Within rev-vdW-DF2, solid Ti(C12H28N2Si2)2 (C12H28N2Si2 has SMILES C[Si](C)(C)[N-]C1CCCCC1[N-][Si](C)(C)C) (molecular crystal, space group P31, 3 formula units per primitive cell, hypothetical packing copied from the Zr analogue) is found to have an average titanium–nitrogen bond length of 1.932 Å, a min. intermol. H-H dist. of 2.10 Å, a shortest intermolecular C···H distance of 2.83 Å and a min. intermol. C-C dist. of 3.65 Å.